Calculated properties

Cr2Am(P2O7)2 (P-1, no. 2) by r2SCAN+U shifted to the HSE06 gap => calculated onset above band gap 0.01 eV, onset of direct absorption at 10 per μm 1.87 eV, direct absorption at 589 nm 23 per μm, efficiency of an ideal solar cell 0.5 μm thick by direct absorption 17.7 %